DFT results

Q: What does CCSD(T)//ωB97X-D3(BJ) give for the gas-phase dissociation dmamp → (CH3)2NCH2C(CH3)2 + O (parent molecule: 1-dimethylamino-2-methyl-2-propoxyl radical) (remark: not checked against measurements)?
A: The bond dissociation energy at 0 K is 3.86 eV.

Task: estimate the transition-state theory on ωB97M-V//r2SCAN+rVV10 result for the etch step (*N)2SiF2 + H2(g) → (*N)SiHF2 + *NH (H2 breaking the Si-N back bond; once the site has reacted with 1 HF; the site also has a dative bond to *NH2) on (0001) surface of β-Si₃N₄ with 6.0 NH₂ nm⁻² and 6.0 NH nm⁻² (surface area of 1.50 nm² per cell) (remark: r2SCAN+rVV10 missed its lab check on barriers).
Answer: log10 of the rate of crossing the barrier in s⁻¹ (from the gas at 1 Torr, per free site, 25 °C) -28.1, log10 of the rate of crossing the barrier in s⁻¹ (from the gas at 1 Torr, per free site, 250 °C) -14.6 and log10 of the rate of crossing the barrier in s⁻¹ (from the gas at 1 Torr, per free site, 600 °C) -7.4